NbC (P6<sub>3</sub>/mmc), at the lattice parameters of NbN; PET-OMAD-S (machine-learned potential); modulus of rigidity (Hill average): 193.3 GPa; Young's modulus (Voigt–Reuss–Hill average): 495.3 GPa; c<sub>11</sub>: 631.1 GPa; c<sub>12</sub>: 241.1 GPa; c<sub>13</sub>: 228.2 GPa; c<sub>33</sub>: 742.9 GPa [measured: unstrained NbC (B1, Fm-3m): shear modulus 188 GPa (300 K); unstrained NbC (Fm-3m): Young's modulus 580 GPa]
GeSc<sub>2</sub>S<sub>2</sub>Te<sub>2</sub> (I-4m2); PET-OMat-S (machine-learned potential); volume per atom: 25 Å³/atom
SrCuSb (P6<sub>3</sub>/mmc), (0001)-plane biaxial strain: +1%; PBEsol; density of states within about 0.2 eV of the Fermi energy: 0.060 states/eV per atom; strain energy: 1.988 meV per atom
Hf<sub>2</sub>TiVO<sub>8</sub> (Cm), (001)-plane biaxial strain: +3.6%; PBEsol (remark: doubtful); strain energy: 24.37 meV per atom
Al<sub>2</sub>PAs (Pm); RPBE; hole eff. mass (directional harmonic avg.): 0.292 m0
ScGaN<sub>2</sub> (R3m); HSEsol; theoretical band gap E<sub>g</sub>: 3.0 eV
perovskite cesium cadmium fluoride; PBEsol; formation energy per atom: -2.4 eV atom⁻¹
MgSc<sub>2</sub>HfO<sub>6</sub> (Imm2); r²SCAN; electron effective mass m*: 0.95 m0
InGa<sub>2</sub>AlP<sub>4</sub> (Pm), uniaxial [001] strain of +2%; GFN1-xTB (tight binding); volume per atom: 23 Å³/atom
CaMgTe<sub>2</sub> (P3m1), (0001)-plane biaxial strain: +1.2%; PBEsol; (0001) out-of-plane strain: -1.568 %
AuCuSn<sub>8</sub> (C222), [010] axis strained by +1%, remaining dimensions unchanged; PBE+D3(BJ); density of states within about 0.2 eV of the Fermi energy: 0.438 states/eV per atom; strain energy: 0.637 meV per atom; stress along the uniaxial loading direction (positive for tension): 0.820 GPa
rhombohedral double perovskite Ba<sub>2</sub>BiSbO<sub>6</sub>; WC; minimum optical phonon frequency ω<sub>min</sub> at the Γ point (imaginary modes negative): 16.75 cm^-1